First-principles data

At the HSE06 ΔSCF on r2SCAN+rVV10 geometries level, a Cl atom (bonded to Mo; one of 2 alike) of intact adsorbed MoO2Cl2 on amorphous HfO2 with 6.7 F per nm² (coverage 0.84 per nm²) (remark: not checked against measurements; one small patch, and a learned potential made the glass; the surface is metastable, as it has a lower form; at best metastable, as a reacted form is lower; less sure, as electrons probably drifted into a level that the hole pulls down) shows a core-level Cl 2p3/2 binding-energy shift (relative to Cl bonded to Mo in gaseous MoO2Cl2) of -0.44 eV.